Relaxed structures from a DFT study of the reaction Ga(CH3)3(g) + NH2* → NH(Ga(CH3)2)* + CH4(g) (exchange with a surface group; the two bonds swap partners) at a surface In atom on otherwise clean InN(10-10)

They can include metastable forms and reference structures, such as a clean host or a free molecule. Learned potentials proposed many of the starting structures, and made any amorphous part.

A slab (C3GaH28In48N49), relaxed in r2SCAN+rVV10 with the first 48 atoms held:
129
Lattice="14.1508 0 0 0 11.4112 0 0 0 27.5" pbc="T T F"
H 0 5.147 6
H 3.538 5.147 6
H 7.075 5.147 6
H 10.613 5.147 6
H 0 10.852 6
H 3.538 10.852 6
H 7.075 10.852 6
H 10.613 10.852 6
H 0 2.487 6.701
H 3.538 2.487 6.701
H 7.075 2.487 6.701
H 10.613 2.487 6.701
H 0 8.193 6.701
H 3.538 8.193 6.701
H 7.075 8.193 6.701
H 10.613 8.193 6.701
In 0 0 7.658
In 3.538 0 7.658
In 7.075 0 7.658
In 10.613 0 7.658
N 0 2.165 7.658
N 3.538 2.165 7.658
N 7.075 2.165 7.658
N 10.613 2.165 7.658
In 0 5.706 7.658
In 3.538 5.706 7.658
In 7.075 5.706 7.658
In 10.613 5.706 7.658
N 0 7.87 7.658
N 3.538 7.87 7.658
N 7.075 7.87 7.658
N 10.613 7.87 7.658
In 1.769 2.853 8.68
In 5.307 2.853 8.68
In 8.844 2.853 8.68
In 12.382 2.853 8.68
N 1.769 5.018 8.68
N 5.307 5.018 8.68
N 8.844 5.018 8.68
N 12.382 5.018 8.68
In 1.769 8.558 8.68
In 5.307 8.558 8.68
In 8.844 8.558 8.68
In 12.382 8.558 8.68
N 1.769 10.723 8.68
N 5.307 10.723 8.68
N 8.844 10.723 8.68
N 12.382 10.723 8.68
N 1.751 2.127 10.677
N 5.328 2.125 10.676
N 8.829 2.146 10.727
N 12.398 2.143 10.724
In 8.85 5.649 10.74
In 1.752 5.669 10.72
In 5.313 5.681 10.717
In 12.394 5.655 10.747
N 1.759 7.832 10.697
N 5.292 7.848 10.716
N 8.837 7.831 10.709
N 12.398 7.835 10.707
In 1.759 11.36 10.725
In 5.312 11.358 10.725
In 8.848 11.37 10.737
In 12.384 11.366 10.737
In 3.54 2.856 11.614
In 7.042 2.828 11.749
In 10.618 2.844 11.709
N 3.537 5.019 11.749
In 3.497 8.528 11.744
In 10.622 8.545 11.694
In 0.022 8.558 11.743
In 7.067 8.56 11.7
N 3.541 10.664 11.689
In 0.033 2.822 11.753
N 0.021 4.982 11.795
N 7.06 4.989 11.77
N 10.618 5.001 11.784
N 7.08 10.715 11.772
N 10.612 10.703 11.766
N 14.147 10.716 11.761
N 3.546 2.104 13.559
N 10.619 2.121 13.803
In 3.515 5.695 13.786
In 7.116 5.659 13.832
N 0.046 7.823 13.784
N 3.487 7.836 13.843
N 7.046 7.817 13.8
N 10.608 7.815 13.785
In 3.5 11.354 13.753
N 0.066 2.13 13.86
N 7.009 2.15 13.867
In 10.626 5.66 13.904
In 14.148 5.676 13.869
In 0.033 11.351 13.885
In 7.078 11.391 13.882
In 10.628 11.365 13.884
In 8.839 8.709 14.534
In 12.413 8.684 14.525
In 5.269 8.757 14.526
In 8.833 2.983 14.565
In 12.414 2.979 14.567
In 1.919 2.76 14.745
N 5.296 4.912 14.748
In 5.152 2.75 14.778
N 8.839 5.013 14.843
N 12.402 5.009 14.849
N 8.844 10.73 14.819
N 12.395 10.709 14.813
N 1.806 10.751 14.787
N 5.276 10.782 14.788
N 1.809 4.939 14.863
In 1.742 8.656 14.966
H 5.285 5.255 15.708
N 3.556 2.4 16.346
H 3.535 1.4 16.557
Ga 1.893 5.268 16.728
H 4.016 6.714 16.936
C 1.157 8.087 17.009
H 0.541 7.183 17.109
H 3.588 2.868 17.249
H 13.613 4.709 17.234
H 0.488 8.917 17.264
C 3.577 5.905 17.525
H 4.314 5.101 17.606
C 0.405 4.502 17.746
H 1.953 8.072 17.75
H 0.524 3.414 17.81
H 3.393 6.283 18.531
H 0.362 4.89 18.764

A slab (C3GaH28In48N49), relaxed in r2SCAN+rVV10 with the first 48 atoms held:
129
Lattice="14.1508 0 0 0 11.4112 0 0 0 27.5" pbc="T T F"
H 0 5.147 6
H 3.538 5.147 6
H 7.075 5.147 6
H 10.613 5.147 6
H 0 10.852 6
H 3.538 10.852 6
H 7.075 10.852 6
H 10.613 10.852 6
H 0 2.487 6.701
H 3.538 2.487 6.701
H 7.075 2.487 6.701
H 10.613 2.487 6.701
H 0 8.193 6.701
H 3.538 8.193 6.701
H 7.075 8.193 6.701
H 10.613 8.193 6.701
In 0 0 7.658
In 3.538 0 7.658
In 7.075 0 7.658
In 10.613 0 7.658
N 0 2.165 7.658
N 3.538 2.165 7.658
N 7.075 2.165 7.658
N 10.613 2.165 7.658
In 0 5.706 7.658
In 3.538 5.706 7.658
In 7.075 5.706 7.658
In 10.613 5.706 7.658
N 0 7.87 7.658
N 3.538 7.87 7.658
N 7.075 7.87 7.658
N 10.613 7.87 7.658
In 1.769 2.853 8.68
In 5.307 2.853 8.68
In 8.844 2.853 8.68
In 12.382 2.853 8.68
N 1.769 5.018 8.68
N 5.307 5.018 8.68
N 8.844 5.018 8.68
N 12.382 5.018 8.68
In 1.769 8.558 8.68
In 5.307 8.558 8.68
In 8.844 8.558 8.68
In 12.382 8.558 8.68
N 1.769 10.723 8.68
N 5.307 10.723 8.68
N 8.844 10.723 8.68
N 12.382 10.723 8.68
N 1.75 2.127 10.675
N 5.324 2.128 10.682
N 8.828 2.144 10.728
N 12.405 2.147 10.731
In 8.846 5.649 10.741
In 12.39 5.644 10.747
In 1.754 5.666 10.72
In 5.313 5.669 10.719
N 1.758 7.835 10.691
N 5.317 7.838 10.7
N 8.84 7.833 10.715
N 12.384 7.827 10.7
In 1.759 11.367 10.725
In 5.31 11.364 10.729
In 8.848 11.368 10.739
In 12.386 11.373 10.741
In 3.532 2.844 11.633
In 10.618 2.842 11.714
N 3.538 5.007 11.742
In 3.53 8.542 11.677
In 10.622 8.543 11.711
In 7.072 8.557 11.714
In 14.149 8.572 11.695
N 3.535 10.682 11.714
In 0.044 2.815 11.775
In 7.042 2.826 11.754
N 0.019 4.973 11.778
N 7.059 4.989 11.776
N 10.612 5 11.78
N 0.002 10.73 11.784
N 7.076 10.711 11.771
N 10.615 10.7 11.766
N 3.493 2.123 13.592
N 0.012 7.803 13.726
N 3.543 7.815 13.74
N 10.618 2.111 13.805
In 3.504 5.672 13.784
In 7.104 5.655 13.843
N 7.037 7.815 13.816
N 10.625 7.815 13.804
In 3.49 11.384 13.788
N 7.004 2.141 13.868
N 0.112 2.153 13.905
In 0.003 5.649 13.857
In 10.621 5.654 13.902
In 0.03 11.383 13.92
In 7.073 11.382 13.883
In 10.628 11.355 13.887
In 8.84 8.693 14.549
In 8.83 2.975 14.567
In 12.418 2.965 14.572
In 1.765 8.654 14.59
In 12.422 8.678 14.583
In 5.265 8.755 14.565
N 5.287 4.897 14.748
In 5.146 2.733 14.786
In 1.933 2.911 14.848
N 8.834 5.006 14.837
N 12.398 4.994 14.815
N 1.795 10.69 14.835
N 8.841 10.717 14.812
N 12.397 10.711 14.821
N 5.267 10.786 14.794
N 1.793 5.057 14.905
H 5.265 5.217 15.717
N 3.577 2.455 16.365
H 13.415 6.8 16.398
H 4.311 6.862 16.376
H 0.241 8.299 16.609
H 3.546 1.481 16.668
Ga 1.77 5.994 16.698
H 3.278 8.238 16.811
C 0.147 7.238 16.882
C 3.437 7.162 16.966
H 3.573 3.018 17.211
H 1.113 3.705 17.793
H 3.714 7.06 18.021
H 14.105 7.248 17.96
C 1.63 4.611 18.125
H 2.601 4.315 18.532
H 1.053 5.015 18.961

A slab (C2GaH24In48N49), relaxed in r2SCAN+rVV10 with the first 48 atoms held:
124
Lattice="14.1508 0 0 0 11.4112 0 0 0 27.5" pbc="T T F"
H 0 5.147 6
H 3.538 5.147 6
H 7.075 5.147 6
H 10.613 5.147 6
H 0 10.852 6
H 3.538 10.852 6
H 7.075 10.852 6
H 10.613 10.852 6
H 0 2.487 6.701
H 3.538 2.487 6.701
H 7.075 2.487 6.701
H 10.613 2.487 6.701
H 0 8.193 6.701
H 3.538 8.193 6.701
H 7.075 8.193 6.701
H 10.613 8.193 6.701
In 0 0 7.658
In 3.538 0 7.658
In 7.075 0 7.658
In 10.613 0 7.658
N 0 2.165 7.658
N 3.538 2.165 7.658
N 7.075 2.165 7.658
N 10.613 2.165 7.658
In 0 5.706 7.658
In 3.538 5.706 7.658
In 7.075 5.706 7.658
In 10.613 5.706 7.658
N 0 7.87 7.658
N 3.538 7.87 7.658
N 7.075 7.87 7.658
N 10.613 7.87 7.658
In 1.769 2.853 8.68
In 5.307 2.853 8.68
In 8.844 2.853 8.68
In 12.382 2.853 8.68
N 1.769 5.018 8.68
N 5.307 5.018 8.68
N 8.844 5.018 8.68
N 12.382 5.018 8.68
In 1.769 8.558 8.68
In 5.307 8.558 8.68
In 8.844 8.558 8.68
In 12.382 8.558 8.68
N 1.769 10.723 8.68
N 5.307 10.723 8.68
N 8.844 10.723 8.68
N 12.382 10.723 8.68
N 1.795 2.135 10.712
N 5.308 2.134 10.688
N 8.852 2.133 10.691
N 12.4 2.136 10.714
In 1.768 5.645 10.737
In 12.387 5.643 10.744
In 5.307 5.67 10.718
In 8.852 5.658 10.733
N 1.767 7.827 10.705
N 5.307 7.843 10.702
N 8.834 7.839 10.709
N 12.372 7.826 10.702
In 1.761 11.367 10.731
In 5.316 11.373 10.727
In 8.826 11.366 10.746
In 12.366 11.367 10.734
In 0.03 2.83 11.727
In 3.57 2.841 11.743
In 10.618 2.836 11.701
In 7.069 2.852 11.684
In 3.536 8.543 11.691
In 14.14 8.544 11.692
In 7.068 8.558 11.706
In 10.608 8.551 11.7
N 3.548 10.694 11.739
N 14.137 10.698 11.746
N 0.008 4.984 11.772
N 3.556 5.001 11.759
N 7.064 5.016 11.755
N 10.61 4.994 11.773
N 7.054 10.707 11.81
N 10.597 10.705 11.77
N 7.1 2.163 13.699
In 3.49 0.013 13.796
N 0.043 2.109 13.82
N 10.627 2.11 13.788
N 3.614 2.163 13.797
In 3.501 5.618 13.837
In 7.112 5.664 13.826
N 3.563 7.784 13.782
N 7.037 7.83 13.808
N 10.591 7.816 13.784
N 14.128 7.775 13.767
In 7.061 0.032 13.911
In 0.015 5.617 13.899
In 10.619 5.658 13.891
In 10.588 11.367 13.89
In 14.116 11.362 13.86
In 8.844 2.996 14.532
In 1.759 8.643 14.502
In 12.376 8.684 14.543
In 12.402 2.976 14.561
In 5.281 8.739 14.561
In 8.828 8.71 14.553
In 1.833 2.923 14.682
N 1.754 10.655 14.685
N 5.317 4.944 14.777
N 8.837 5.024 14.828
N 12.383 4.999 14.829
N 8.809 10.729 14.839
N 12.36 10.705 14.817
In 5.396 2.777 14.917
N 1.786 4.979 14.851
N 5.234 10.782 14.882
H 5.323 5.269 15.746
H 2.306 0.698 16.247
H 6.93 1.717 16.743
N 5.918 1.827 16.679
Ga 4.894 0.236 16.782
H 3.25 2.193 16.758
C 3.059 1.12 16.92
H 6.377 9.782 17.704
H 4.669 9.285 17.755
H 2.674 1.031 17.94
C 5.361 10.116 17.938
H 5.32 10.338 19.005
